First-principles data

ZnFe5B2 (No. 140), (001) surface
functional: r2SCAN
surface energy: 1.97 J/m2

AlGaZrGe (No. 119), (112) surface
functional: r2SCAN
surface energy: 1.12 J/m2

SnGa4Sb2Te (No. 121), (110) surface
functional: r2SCAN
surface energy: 0.53 J/m2

AlPt2Y (No. 194), (10-16) surface
functional: r2SCAN
surface energy: 1.51 J/m2

Cd2GeTe4 (No. 111), (201) surface
functional: r²SCAN+rVV10
remark: perhaps lowered by a distortion
surface energy: 0.45 J/m2

ordered ZnBe4Se3.5S1.5 (No. 1), (100) surface
functional: r²SCAN+rVV10
surface energy: 0.62 J/m2

HfCaO3 (No. 204), (301) surface
functional: r2SCAN
remark: perhaps lowered by a distortion
surface energy: 1.43 J/m2

HgAuMn (No. 129), (111) surface
functional: r2SCAN
surface energy: 0.82 J/m2

Sc3GeN2 (No. 194), (10-10) surface
functional: r2SCAN
surface energy: 1.38 J/m2

Ga2CuIr (No. 123), (111) surface
functional: r2SCAN
remark: perhaps lowered by a distortion
surface energy: 0.86 J/m2

HfZnN2 (No. 156), (01-11) surface
functional: r2SCAN
remark: may be polar
surface energy: 1.71 J/m2

PdP4F12 (No. 217), (321) surface
functional: r²SCAN+rVV10
surface energy: 0.11 J/m2

PtGe2Si3As2 (No. 2), (110) surface
functional: r²SCAN+rVV10
surface energy: 1.26 J/m2

Zn3K14As6O (No. 148), (0001) surface
functional: r²SCAN+rVV10
surface energy: 0.23 J/m2

K15Sc7Ir8O30 (C2/m), (403) surface
functional: r2SCAN
remark: may be polar
surface energy: 0.92 J/m2

InSb2Se3S3 (No. 8), (10-1) surface
functional: r²SCAN+rVV10
surface energy: 0.25 J/m2